{"formula": "P2TaNbO8", "sg": "Immm", "xc": "PBEsol", "theoretical density [g/cm³]": 6.788, "mean nearest-neighbour distance [angstrom]": 1.766, "lattice parameter along the a axis [angstrom]": 5.352, "b [angstrom]": 6.487, "length of lattice vector c [angstrom]": 6.536, "mean Ta–neighbor distance (6 nearest neighbors) [angstrom]": 2.085}
{"formula": "ordered Al0.5Ga0.5Cl3", "sg": "C2", "xc": "r2SCAN+rVV10", "remark": "doubtful: it includes the strain energy of another functional's geometry", "ΔHf [eV/atom]": -1.59}